First-principles data

Y$_{3}$Co$_{2}$Sn$_{3}$ [P$\bar{1}$, no. 2], Bi$_\text{Sn}$ (3-fold site), 1 of 12 replaced by v2-sregTM → near-Fermi-level density of states (DOS, window half-width ≈ 0.4 eV) 0.679 states/eV per atom
Zr3RuRh2 [P4/mmm], Mn substituting for Ru, 1 in 4 by LDA → near-Fermi-level density of states (DOS, window half-width ≈ 0.4 eV) 0.793 states/eV per atom
ordered ZrS$_{1.75}$Se$_{0.25}$ [Cm, no. 8] by r2SCAN (remark: doubtful) → electron band mass 0.64 m_e
Ca$_{3}$Mg$_{2}$In$_{3}$ [Immm, no. 71] by PET-OMat-S (machine-learned potential) (remark: without LO-TO splitting) → highest Γ-point phonon frequency 229 cm^-1
MgYCu$_{2}$ [Fm$\bar{3}$m, no. 225], (110) slab, film 7.0 angstroms in thickness by HSE06 → E$_{vac}$ − E$_{F}$ 3.04 eV
In$_{4}$GaAlP$_{6}$ [P3m1, no. 156], V$_\text{P}$[0] (site 4 of 6), 48-site supercell by r2SCAN (remark: doubtful) → total magnetic moment per cell 0.333 μ_B, largest single-site spin moment (m$_{max}$) 0.052 μ_B
Ta6Ga5 [P63/mmc], neutral Ga interstitial, 44-atom cell, Ta-rich by HSE06 (remark: doubtful: it includes the strain energy of another functional's geometry) → formation enthalpy 0.49 eV
Nb$_{3}$W$_{3}$Mo$_{2}$ [Immm, no. 71], (010) slab, film 9.0 angstroms in thickness by r2SCAN → γ$_{surf}$ 2.93 J/m^2
Sr$_{2}$IrZn [R3m, no. 160] by PBEsol (remark: without LO-TO splitting) → highest Γ-point phonon frequency 217 cm^-1
ScPd$_{2}$Ni [P4/mmm, no. 123], Cu$_\text{Ni}$, Cu doping level: 12.5% by HSE06 (remark: doubtful) → total magnetic moment per cell 2.015 μ_B
PtV$_{2}$Te$_{6}$ [C2/m, no. 12], ultrathin sheet, number of layers: 2 by HLE17 → near-Fermi-level density of states (DOS, window half-width ≈ 0.2 eV) 0.589 states/eV per atom, spin polarization around the Fermi energy 34.84 %, largest single-site spin moment (m$_{max}$) 2.372 μ_B
Ag$_{4}$Cu$_{3}$ [C2/m, no. 12] by vdW-DF-cx (remark: doubtful: it includes the strain energy of another functional's geometry) → formation enthalpy 0.08 eV/atom
Sr$_{2}$Ir$_{2}$Sn [C2/c, no. 15] by PBEsol → incompressibility 79 GPa
Zr$_{3}$HfTi$_{2}$GeSi$_{2}$ [Amm2, no. 38] by r2SCAN → formation enthalpy -0.80 eV/atom
Zn7Se6Te [Imm2] by PBEsol → calculated largest gap near E$_{F}$ 0.829 eV, calculated energy of the lowest unoccupied state relative to the highest occupied state 0.829 eV
Ca$_{2}$Pd$_{4}$InSb$_{3}$ [P$\bar{4}$m2, no. 115], In$_\text{Pd}$[0] (site 3 of 3), 30-site supercell by r2SCAN → near-Fermi-level density of states (DOS, window half-width ≈ 0.4 eV) 0.429 states/eV per atom
Sc$_{2}$Ni$_{6}$Si [P$\bar{3}$m1, no. 164], (0001) slab, film 5.3 angstroms in thickness by SG4 → near-Fermi-level density of states (DOS, window half-width ≈ 0.2 eV) 0.723 states/eV per atom
Zr$_{4}$N$_{3}$ [I4/mmm, no. 139] by PET-OMat-S (machine-learned potential) → lowest optical phonon frequency at Γ (imaginary shown as negative) 177.6 cm^-1
Ti$_{2}$Co$_{5}$Cu [I4/mmm, no. 139] by PBEsol → near-Fermi-level density of states (DOS, window half-width ≈ 0.4 eV) 1.046 states/eV per atom, spin polarization around the Fermi energy -49.95 %, largest normal-mode wavenumber at the simulation cell's Brillouin-zone center 312.7 cm^-1, largest single-site spin moment (m$_{max}$) 0.902 μ_B
InTe [R$\bar{3}$m, no. 166], ultrathin sheet, 1-layer by rVV10 → E$_{vac}$ − E$_{CBM}$ 4.33 eV
Cd$_{4}$Zn$_{2}$STe$_{5}$ [Cm, no. 8], Sb$_\text{Te}$ (site 1 of 5), 1 of 15 replaced by PBEsol → substitution energy E$_{sub}$ 1.58 eV
SiN$_{2}$ [Pa$\bar{3}$, no. 205], Rh$_\text{Si}$, 1 of 16 replaced by DSH → calculated largest gap near E$_{F}$ 3.780 eV, calculated energy of the lowest unoccupied state relative to the highest occupied state 1.741 eV, total magnetic moment per cell 1 μ_B, largest single-site spin moment (m$_{max}$) 0.589 μ_B
L10 PtHg, (110) slab, film 12.6 angstroms in thickness by r2SCAN+rVV10 → E$_{vac}$ − E$_{F}$ 4.80 eV
ZrTi2Nb2N5 [I4mm], C substituting for N (next to 5 Ti and 1 Zr), 1 in 25 by HSE06 (remark: doubtful: it includes the strain energy of another functional's geometry) → substitution energy E$_{sub}$ 1.10 eV